When BaSrAu4 [Immm] is calculated with r2SCAN, the mean Bader charge (Ba) is 1.37 e, the mean Bader charge (Sr) is 1.48 e and the mean Bader charge (Au) is -0.71 e.
When tetragonal RhPtCu6 [P4/mmm] is calculated with r2SCAN, the mean Bader charge (Rh) is -0.37 e, the mean Bader charge (Pt) is -0.69 e and the mean Bader charge (Cu) is 0.18 e.